Calculated properties

Formula  Symmetry  System  Functional  Remark  Result
IGZO (InGaZnO4)  P2/m, No. 10  Rh_Ga, cation-ordered supercell, global-minimum configuration found per charge state  DD-r2SCAN  not checked against measurements  lowest principal value of the elastic dipole (positive if it expands the crystal) (charge +2, Fermi level at the valence band top) 4.6 eV; middle principal value of the elastic dipole (positive if it expands the crystal) (charge +2, Fermi level at the valence band top) 8.2 eV; highest principal value of the elastic dipole (positive if it expands the crystal) (charge +2, Fermi level at the valence band top) 13.1 eV
quartz (silica)  P3221, No. 154  As_Si, charge 0, spin 1/2, about C2 symmetry, nucleus: As with 4 O at 1.74 to 1.82 Å, part of the defect and with the most spin  PBEsol on HSE06 geometries  this charge is never the stable one  quadrupole coupling eQVzz/h of ⁷⁵As -59.8 MHz; net spin on the atom (in its Voronoi cell) 0.373 electrons